{"formula": "Cu4SiGeS6", "sg": "P1", "xc": "mBJ", "theoretical band-gap energy [eV]": 1.04}
{"formula": "In3GaAs4", "sg": "Pm-3m, no. 221", "xc": "rSCAN", "remark": "doubtful: it includes the strain energy of another functional's geometry", "formation energy [eV per atom]": -0.09}
{"formula": "Mg2GaAlIn2O8", "sg": "Cm, no. 8", "xc": "DFT-PBEsol", "mh* (harmonic average over directions) [m0]": 1.417, "50th-percentile optical transition energy [eV]": 8.864, "E_mix (ref. Mg2GaAl3O8 and Mg2GaIn3O8, both R3m) [meV atom⁻¹]": 38.35}
{"formula": "(010) La2CuSn6 surface", "sg": "Amm2, no. 38", "case": "8.9 Å film", "xc": "HISS", "work function φ [eV]": 4.09}